Calculated properties

- clean (010) face of beta-Ga₂O₃, etch step PF3(g) → F (on 2 Ga) + PF2 (on 1 Ga and 1 O), with the surface's Ga-O parted (PF3 breaking its P-F bond), 1.37 nm² surface cell: r2SCAN+rVV10 (remark: the saddle covers only a later part of the step; the surface is metastable, as it has a lower form; charges from the smooth valence density) overall Bader (AIM) charge on the atoms of gas-phase origin at the TS geometry 0.19 e
- amorphous Al₂O₃ with no adsorbates or capping groups, etch step CF4(g) → CF3 (on 1 Al and 1 O) + F (on 1 Al) (CF4 breaking its C-F bond), 1.11 nm² surface cell: r2SCAN+rVV10 (remark: one patch of a glass that a learned potential made; charges from the smooth valence density) overall Bader (AIM) charge on the atoms of gas-phase origin at the TS geometry -0.21 e, net Bader charge on the atoms originating from the gas, with the products adsorbed -0.32 e
- monolayer MoSe2, etch step F2(g) → 2 F (together on 1 Se) (F2 breaking its F-F bond), 1.51 nm² surface cell: r2SCAN+rVV10 (remark: charges from the smooth valence density) net Bader charge on the atoms originating from the gas, with the products adsorbed -1.21 e
- (0001)-oriented β-Si₃N₄ capped with Cl and NH at respective areal densities of 6.0 and 6.0 per nm², etch step (*N)2(*NH)SiCl + H2O(g) → (*N)2SiCl(OH)···*NH2 (H2O adding across the Si-N back bond (to *NH)), 1.50 nm² surface cell: r2SCAN+rVV10 (remark: charges from the smooth valence density) overall Bader (AIM) charge on the atoms of gas-phase origin at the TS geometry -0.16 e
- 4H-SiC(000-1), with one F on each top C atom, etch step (*Si)3CF + HF(g) → (*Si)2CHF + *SiF (HF breaking the C-Si back bond), 0.98 nm² cell: r2SCAN+rVV10 (remark: on the hexagonally stacked one of this polytype's two terraces; other bonds change too; charges from the smooth valence density) overall Bader (AIM) charge on the atoms of gas-phase origin at the TS geometry -0.41 e
- fluorinated (111) surface of bixbyite Y₂O₃ bearing 3.1 bridging fluorine atoms per square nanometer, etch step *YF2 + HF(g) → *YF2-F + H (on 1 O) (HF splitting its H-F bond), 1.94 nm² surface cell: r2SCAN+rVV10 (remark: the product has a lower form; charges from the smooth valence density) net Bader charge on the atoms originating from the gas, with the products adsorbed -0.11 e